{"formula": "Sc2CoPd", "sg": "P4/mmm", "xc": "r2SCAN + SOC", "orbital moments (spins along a, Sc) [μB]": -0.006}
{"formula": "Hf2Co2Sn", "sg": "Cmmm", "xc": "r2SCAN + SOC", "orbital moments (spins along a, Hf) [μB]": -0.011, "orbital moments (spins along c, Hf) [μB]": -0.010, "orbital moments (spins along c, Co) [μB]": 0.058}
{"formula": "NbFeCoIr", "sg": "Pmmm", "xc": "r2SCAN + SOC", "orbital moments (spins along c, Nb) [μB]": -0.017, "orbital moments (spins along c, Fe) [μB]": 0.077, "orbital moments (spins along c, Co) [μB]": 0.040, "orbital moments (spins along c, Ir) [μB]": -0.004, "orbital moments (spins along b, Nb) [μB]": -0.013}
{"formula": "SrPdIrO6", "sg": "P-31c", "xc": "r2SCAN + SOC", "orbital moments (spins along c, Ir) [μB]": -0.028, "orbital moments (spins along c, O) [μB]": 0.016, "orbital moments (spins along [1 −1 0], Ir) [μB]": -0.002, "orbital moments (spins along [1 −1 0], O) [μB]": 0.012}
{"formula": "Zr3Co2In2", "sg": "Cmmm", "xc": "r2SCAN + SOC", "orbital moments (spins along c, Co) [μB]": 0.051}
{"formula": "RhPd2Pt", "sg": "P4/mmm", "xc": "r2SCAN + SOC", "orbital moments (spins along c, Rh) [μB]": 0.107, "orbital moments (spins along c, Pd) [μB]": 0.035, "orbital moments (spins along c, Pt) [μB]": 0.056, "orbital moments (spins along a, Rh) [μB]": 0.105, "orbital moments (spins along a, Pd) [μB]": 0.026, "orbital moments (spins along a, Pt) [μB]": 0.080}
{"formula": "Mn2CoRh9", "sg": "P4/mmm", "xc": "r2SCAN + SOC", "orbital moments (spins along c, Mn) [μB]": 0.022, "orbital moments (spins along a, Mn) [μB]": 0.025}
{"formula": "VCoRhGe", "sg": "I-4m2", "xc": "r2SCAN + SOC", "orbital moments (spins along c, Co) [μB]": 0.035, "orbital moments (spins along a, Co) [μB]": 0.036}